DFT results

formula  system  theory  remark  E_seg (atomic layer 5 → covered site in layer 1, negative = favorable) [eV]  energy change on moving the solute from the fifth atomic layer to a threefold top-layer site (negative if favourable) [eV]  energy change on moving the solute from the fifth to the third atomic layer (negative if favourable) [eV]
H-passivated AlN(0001)  neutral B atom on Al's site, fractional H surface coverage 0.75, slab supercell with 1.00 nm² surface area per side  ωB97M-V//r2SCAN+rVV10  r2SCAN+rVV10 missed its lab check  -0.96  -1.28  -0.20